| crystal | symmetry | case | theory | remark | thermopower at 600 K for a doping level of 1e+18 cm⁻³ [μV/K] | thermopower at 600 K for a doping level of 1e+19 cm⁻³ [μV/K] | thermopower at 600 K for a doping level of 1e+20 cm⁻³ [μV/K] | thermopower at 600 K for a doping level of 1e+21 cm⁻³ [μV/K] |
|---|---|---|---|---|---|---|---|---|
| K3MnCrO8 | R3m | electrons | r²SCAN + SOC | The undoped crystal's own electrons and holes change the coefficient by 10 μV/K or more up to 10¹⁸ per cm³ at 600 K and up to 10²⁰ at 900 K, and the second set's often at heavier doping and lower temperature too. Those values, of which some even have their sign reversed, hang on the gap, and on giving electrons and holes the same relaxation time. r2SCAN usually makes a gap too narrow. HSE06 gives these bands a gap of 2.05 eV; The electrons are so heavy that they may hop rather than move in bands, which the calculation assumes | -728 | -657 | -460 | -259 |
| Hf3SnO8 | No. 3 | free carriers (electrons) | HSE06 + SOC | - | -600 | -403 | -215 | -83 |
| AgZnPS4 | Pna21 | electrons | r²SCAN + SOC | - | -678 | -480 | -286 | -114 |
| RbNaTiO3 | C2/c | holes | HSE06 + SOC | - | 833 | 635 | 438 | 245 |